Computed values

Q: What does r2SCAN give for a substitutional Ta impurity at the Te site (TaTe) in paratellurite (TeO2)?
A: The nearest-neighbour Ta–O distance, charge state +1 is 1.80 angstrom, the Δr(Ta) from the lattice site, q = +1 is 0.24 angstrom, the nearest-neighbour Ta–O distance, charge state -1 is 1.85 angstrom and the Δr(Ta) from the lattice site, q = -1 is 0.13 angstrom.

Q: What does DD-RSH-CAM give for a substitutional Ta impurity at the Sn site (TaSn) in romarchite (SnO)?
A: The nearest-neighbour Ta–O distance, charge state +2 is 1.93 angstrom, the Δr(Ta) from the lattice site, q = +2 is 0.34 angstrom, the nearest-neighbour Ta–O distance, charge state +1 is 1.94 angstrom and the Δr(Ta) from the lattice site, q = +1 is 0.45 angstrom.

Q: What does DD-RSH-CAM give for interstitial Ta (Ta_i) in cubic Y2O3?
A: The nearest-neighbour Ta–O distance, charge state +5 is 1.97 angstrom, the nearest-neighbour Ta–O distance, charge state +3 is 2.11 angstrom, the nearest-neighbour Ta–O distance, charge state +2 is 2.20 angstrom, the nearest-neighbour Ta–O distance, charge state +1 is 2.24 angstrom, the nearest-neighbour Ta–O distance, charge state 0 is 2.28 angstrom and the nearest-neighbour Ta–O distance, charge state -1 is 2.32 angstrom.

Task: estimate the DD-RSH-CAM result for a substitutional Ta impurity at the Hf site (TaHf) in t-HfO2 (remark: this charge state isn't settled).
Answer: nearest-neighbour Ta–O distance, charge state -3 2.09 angstrom and Δr(Ta) from the lattice site, q = -3 0.50 angstrom

Task: estimate the HSE06 result for a substitutional Ta impurity at the La site (TaLa) in hexagonal La2O3 in #164.
Answer: nearest-neighbour Ta–O distance, charge state +2 2.02 angstrom, Δr(Ta) from the lattice site, q = +2 0.23 angstrom, nearest-neighbour Ta–O distance, charge state 0 1.94 angstrom, Δr(Ta) from the lattice site, q = 0 0.86 angstrom, nearest-neighbour Ta–O distance, charge state -2 1.93 angstrom and Δr(Ta) from the lattice site, q = -2 0.47 angstrom

Q: What does HSE06 give for a substitutional Ta impurity at the Hf site (TaHf) in ordered Hf0.5Zr0.5O2 in #2 (alloy with ordered site occupancies)?
A: The nearest-neighbour Ta–O distance, charge state +1 is 1.94 angstrom, the Δr(Ta) from the lattice site, q = +1 is 0.03 angstrom, the nearest-neighbour Ta–O distance, charge state 0 is 2.01 angstrom, the Δr(Ta) from the lattice site, q = 0 is 0.03 angstrom, the nearest-neighbour Ta–O distance, charge state -1 is 2.09 angstrom and the Δr(Ta) from the lattice site, q = -1 is 0.07 angstrom.

Task: estimate the r2SCAN result for interstitial Ta in rutile TiO2 in P42/mnm (remark: the guest may have taken a host atom's site).
Answer: nearest-neighbour Ta–O distance, charge state +5 1.87 angstrom

Task: estimate the DD-RSH-CAM result for interstitial Ta (Ta_i) in alpha-Al2O3 in #167.
Answer: nearest-neighbour Ta–O distance, charge state +3 1.89 angstrom, nearest-neighbour Ta–O distance, charge state +1 2.14 angstrom, nearest-neighbour Ta–O distance, charge state -2 2.17 angstrom and nearest-neighbour Ta–O distance, charge state -3 2.19 angstrom

Task: estimate the r2SCAN result for interstitial Ta (Ta_i) in tetragonal BaTiO3 (remark: the perfect host is probably unstable at 0 K; the guest may have taken a host atom's site; this charge state isn't settled).
Answer: nearest-neighbour Ta–O distance, charge state +5 1.87 angstrom and nearest-neighbour Ta–O distance, charge state +4 1.90 angstrom

Task: estimate the HSE06 result for interstitial Ta (Ta_i) in ferroelectric LiNbO3 (remark: this charge state isn't settled).
Answer: nearest-neighbour Ta–O distance, charge state +3 2.00 angstrom and nearest-neighbour Ta–O distance, charge state +1 2.02 angstrom

Task: estimate the DD-RSH-CAM result for a substitutional Ta impurity at the Si site (TaSi) in sinoite (Si2ON2) (remark: this charge state isn't settled).
Answer: nearest-neighbour Ta–O distance, charge state -2 1.79 angstrom, Δr(Ta) from the lattice site, q = -2 0.70 angstrom, nearest-neighbour Ta–O distance, charge state -4 1.94 angstrom and Δr(Ta) from the lattice site, q = -4 0.78 angstrom

Q: What does r2SCAN give for a substitutional Ta impurity at the Zr site (TaZr) in ordered PbZr0.5Ti0.5O3 in #160 (remark: this charge state isn't settled)?
A: The nearest-neighbour Ta–O distance, charge state 0 is 1.89 angstrom and the Δr(Ta) from the lattice site, q = 0 is 0.04 angstrom.

Q: What does r2SCAN give for interstitial Ta in ZrO2 in P42/nmc (remark: this charge state isn't settled)?
A: The nearest-neighbour Ta–O distance, charge state +1 is 2.16 angstrom.

Task: estimate the HSE06 result for Ta on Y's site in YAG (Y3Al5O12) in Ia-3d.
Answer: nearest-neighbour Ta–O distance, charge state +2 2.08 angstrom, Δr(Ta) from the lattice site, q = +2 0.01 angstrom, nearest-neighbour Ta–O distance, charge state +1 2.16 angstrom, Δr(Ta) from the lattice site, q = +1 0.00 angstrom, nearest-neighbour Ta–O distance, charge state 0 2.26 angstrom and Δr(Ta) from the lattice site, q = 0 0.00 angstrom

Q: What does r2SCAN give for a substitutional Ta impurity at the Hf site (TaHf) in hafnon (HfSiO4)?
A: The nearest-neighbour Ta–O distance, charge state 0 is 2.13 angstrom, the Δr(Ta) from the lattice site, q = 0 is 0.00 angstrom, the nearest-neighbour Ta–O distance, charge state -1 is 2.12 angstrom and the Δr(Ta) from the lattice site, q = -1 is 0.18 angstrom.

Q: What does r2SCAN give for a substitutional Ta impurity at the Be site (TaBe) in wurtzite BeO?
A: The nearest-neighbour Ta–O distance, charge state -1 is 2.01 angstrom, the Δr(Ta) from the lattice site, q = -1 is 0.54 angstrom, the nearest-neighbour Ta–O distance, charge state -3 is 2.00 angstrom, the Δr(Ta) from the lattice site, q = -3 is 0.43 angstrom, the nearest-neighbour Ta–O distance, charge state -4 is 2.01 angstrom and the Δr(Ta) from the lattice site, q = -4 is 0.47 angstrom.